DFT results

## IrNiIn<sub>4</sub> in P4/mmm, tetragonal, lattice parameters set to IrNiSn<sub>4</sub> values
PET-OMat-S (machine-learned potential) results
remark: without LO-TO splitting
highest-frequency Γ mode without LO–TO splitting: 164 cm⁻¹

## Ta<sub>5</sub>Fe in P4/mmm, tetragonal
HSEsol results
remark: without LO-TO splitting
highest-frequency Γ mode without LO–TO splitting: 236 cm⁻¹

## Ba2BiTaO6 in C2/m, +3% biaxial strain in the (100) plane
DFT-PBEsol results
remark: without LO-TO splitting
highest-frequency Γ mode without LO–TO splitting: 732 cm⁻¹

## Pb<sub>2</sub>O<sub>3</sub> in P2<sub>1</sub>/c, monoclinic, +3% uniaxial deformation along [100], cell otherwise fixed
DFT-PBEsol results
remark: without LO-TO splitting
highest-frequency Γ mode without LO–TO splitting: 536 cm⁻¹

## Cs<sub>2</sub>AgCl in R3m, rhombohedral
DFT-PBEsol results
remark: without LO-TO splitting
highest-frequency Γ mode without LO–TO splitting: 111 cm⁻¹

## CdMg<sub>4</sub>SeTe<sub>4</sub> in I4/mmm, tetragonal, external pressure of 4 GPa
DFT-r2SCAN results
remark: without LO-TO splitting
highest-frequency Γ mode without LO–TO splitting: 236 cm⁻¹

## hexagonal PdTe, -2.25% strain applied along the [0001] axis
DFT-r2SCAN results
remark: without LO-TO splitting
highest-frequency Γ mode without LO–TO splitting: 188 cm⁻¹

## Rb<sub>2</sub>PbGeBr<sub>6</sub> in R-3, rhombohedral, external pressure of 3 GPa
DFT-r2SCAN results
remark: without LO-TO splitting
highest-frequency Γ mode without LO–TO splitting: 181 cm⁻¹